| formula | symmetry | case | measured | method | result |
|---|---|---|---|---|---|
| La3GaN | Imma | - | - | r2SCAN meta-GGA | volume per atom 26.0 Å³ per atom |
| BaSrSc6Ti2Os6Sb2 | P4mm | - | - | r2SCAN meta-GGA | formation enthalpy -0.72 eV atom⁻¹ |
| Ba1 Ru9 Ta16 | P4/nmm | - | - | r2SCAN meta-GGA | density 13.71 g/cm³; formation energy with respect to competing phases 65 meV/atom; cohesive energy (E_coh) 7.44 eV atom⁻¹; N(E_F) 0.59 per eV per atom |
| O7 Pr3 V1 | P6₃ | - | - | r2SCAN meta-GGA | compression modulus 117 GPa |
| Al2 S4 Sn1 | Fddd | - | - | r2SCAN+rVV10 | density 3.22 g/cm³; formation energy with respect to competing phases 21 meV/atom; cohesive energy (E_coh) 4.35 eV atom⁻¹ |
| In3SbO7 | P-1 | - | - | HSEsol | volume per atom 11.9 Å³ per atom |
| Ge1 N2 Sc1 Ti2 | P6₃/mmc | - | - | r2SCAN meta-GGA | formation enthalpy -1.57 eV atom⁻¹ |
| SnSiO3 | P2/c | - | - | DFT (PBEsol) | theoretical E_g 2.50 eV |
| Sr6Bi2Te3 | C2/m | - | - | r2SCAN+rVV10 | density 4.75 g/cm³; formation energy with respect to competing phases 130 meV/atom; cohesive energy (E_coh) 3.71 eV atom⁻¹ |
| Fe2 N4 O13 | C2 | (2 0 1̄) face | - | r2SCAN+U+rVV10 | surface formation energy 0.11 J m⁻² |
| As48 La4 Rh3 Ru12 Sb1 | R3̄ | - | - | r2SCAN meta-GGA | density 7.56 g/cm³; formation energy with respect to competing phases 35 meV/atom; cohesive energy (E_coh) 4.19 eV atom⁻¹; N(E_F) 0.10 per eV per atom |
| Ho2Rh12As7 | P-3 | - | - | r2SCAN meta-GGA | density 10.55 g/cm³; formation energy with respect to competing phases 9 meV/atom; N(E_F) 0.66 per eV per atom |
| tungsten trioxide (WO₃) | Pmn2₁ | (0 1 0) face, on: cation | - | r2SCAN meta-GGA | cation-site H₂O adsorption energy -0.93 eV; cation-site NH₃ adsorption energy -1.27 eV; E_ads(H₂O) − E_ads(NH₃) on a metal or metalloid ion 0.34 eV |
| IrPt4Cu9Ga2 | Cmmm | - | - | r2SCAN+rVV10 | theoretical E_g 0.00 eV |
| Au1 C1 Nb1 Ta1 | R3̄m | (0001) face | - | r2SCAN meta-GGA | adsorption energy of intact H₂O (r²SCAN) -0.31 eV |
| manganese molybdate (MnMoO₄) | C2/m | - | - | r2SCAN+U | theoretical minimum direct energy gap 2.26 eV |
| Th2Co2In | Cmmm | - | - | r2SCAN meta-GGA | volume per atom 21.4 Å³ per atom |
| Al2S3 | Cc | - | Al2S3 (wurtzite): band gap 4.1 eV (298 K) | GW (G₀W₀@r2SCAN) | theoretical E_g 4.80 eV |
| K1 Li1 O1 | P4/nmm | - | - | r2SCAN meta-GGA | modulus of rigidity (G) 29 GPa; E-modulus 71 GPa |
| Ba5 Bi2 Cl2 O9 | P6₃/mmc | - | - | HSE06 hybrid DFT | theoretical minimum direct energy gap 3.74 eV; theoretical SOC-corrected band gap 3.74 eV |
| trirubidium heptaphosphide (Rb₃P₇) | P3̄ | - | - | r2SCAN+rVV10 | formation enthalpy -0.48 eV atom⁻¹ |
| Ge1 In4 S4 | Pa3̄ | - | - | r2SCAN meta-GGA | density 4.71 g/cm³; formation energy with respect to competing phases -16 meV/atom; cohesive energy (E_coh) 3.45 eV atom⁻¹ |
| rock-salt SrS | Fm-3m | start: r²SCAN | smallest direct gap 4.83 eV (NaCl structure, 2 K, at X) | G₀W₀@r2SCAN | smallest direct quasiparticle gap from G0W0 on top of r2SCAN 4.91 eV; energy of the minimum direct gap above E_g in r²SCAN-based G₀W₀ 0.53 eV |
| cubic aluminum phosphide | - | - | - | a search for surface states (r2SCAN) | theoretical total extent of surface states into the band gap 0.41 eV; theoretical extent of occupied surface states into the band gap 0.00 eV; theoretical band gap narrowing due to unoccupied surface states 0.41 eV |